Calculated properties

Ti4As3 (100) (I-43d); PBEsol; surface energy: 1.5 J/m²
ZnMnSnO4 (101) (P4122); r²SCAN+U; surface energy: 1.0 J/m²
P4S5 (P21/m), (001) surface; r²SCAN+rVV10; surface energy: 0.2 J/m²
HfIr (11-1) (P21/m); r2SCAN; surface energy: 1.9 J/m²
Bi4As3Se (011) (Pm); r²SCAN+rVV10; surface energy: 0.4 J/m²
Sm2Pd5Cu5 (Cmmm), (112) surface; r2SCAN; surface energy: 1.5 J/m²
TiMnIr2 (P4/mmm), (111) surface; r2SCAN; surface energy: 2.3 J/m²
Nb3AsTe3 (12-31) (P63/m); r2SCAN; surface energy: 0.7 J/m²
orthorhombic GdScO3 (121); r²SCAN+rVV10; surface energy: 1.6 J/m²
CsI3 (210) (Pnma); r²SCAN+rVV10; surface energy: 0.2 J/m²
MgGa2SnN4 (110) (I-42m); r²SCAN+rVV10; surface energy: 2.1 J/m²
Ti6Mn5Al (103) (Immm); r2SCAN; surface energy: 1.8 J/m²
ScMg2Ag (311) (Fm-3m); r2SCAN (remark: perhaps lowered by a distortion); surface energy: 0.9 J/m²
YRhO3 (001) (Pnma); r2SCAN; surface energy: 1.9 J/m²
AgGe32Si31 (P-43m), (111) surface; r2SCAN; surface energy: 1.3 J/m²
PtZnSb (311) (F-43m); r2SCAN; surface energy: 1.0 J/m²
MgSc2Te4 (100) (Fd-3m); r²SCAN+rVV10 (remark: may be polar); surface energy: 0.6 J/m²
Lu11Y12PdO24(O2)12 (Cm), (001) surface; r2SCAN; surface energy: 1.0 J/m²
Mn2AgZn9 (P4/mmm), (001) surface; r2SCAN; surface energy: 1.1 J/m²
KNaLaNbO5 (112) (P4/nmm); r2SCAN; surface energy: 0.7 J/m²
La17CrSn6O36 (1-10) (P1); r2SCAN; surface energy: 0.7 J/m²
Zr5CuIn3 (20-21) (P-62m); r2SCAN; surface energy: 1.7 J/m²
InVO4 (100) (I41/amd); r2SCAN; surface energy: 0.5 J/m²
AlSiCN (010) (Pmc21); r2SCAN; surface energy: 2.3 J/m²
NiRh3Cd2 (12-32) (R-3m), no spin; r2SCAN; surface energy: 1.7 J/m²
rhombohedral AgSbTe2 (0001); r2SCAN; surface energy: 0.3 J/m²
LiGeSbTe3 (010) (Cm); r²SCAN+rVV10; surface energy: 0.4 J/m²
ScInO3 (01-12) (R-3); r2SCAN; surface energy: 1.3 J/m²
Gd3Mg3In2Pb (21-31) (P-62m); r²SCAN+rVV10; surface energy: 1.1 J/m²
Co3AlSi5 (11-1) (C2/c), no spin; r2SCAN; surface energy: 1.9 J/m²
La3Zn2Ga9 (Immm), (101) surface; r2SCAN; surface energy: 0.8 J/m²
AgHg2InSe4 (31-3) (Cm); r2SCAN; surface energy: 0.2 J/m²